DFT results

Crystal & Space group & System & Method & Remark & ³¹P HFC A_xx (principal value of smallest magnitude) [MHz] & ³¹P hyperfine parameter A_yy (principal value of intermediate magnitude) [MHz] & ³¹P HFC A_zz (principal value of largest magnitude) [MHz] \\
\hline
Si2N2O (disilicon dinitride oxide) & Cmc21 & Al-for-Si substitution neighboring a P-for-Si substitution, charge +1, spin 1/2, about C1 symmetry, nucleus: P with 1 O at 1.52 Å and 3 N at 1.64 to 1.65 Å, part of the defect, 4.05 Å from the atom with the most spin & DFT-HSE06 & the isotropic part lacks core polarization & -0.23 & -1.39 & -1.46 \\
zinc blende indium phosphide & F-43m & As-for-In substitution, charge +1, spin 1/2, about Td symmetry, nucleus: P with 1 As at 2.47 Å and 3 In at 2.60 Å, with the most spin, mean of 4 alike & DFT-HSE06 & the isotropic part lacks core polarization & 182 & 182 & 349 \\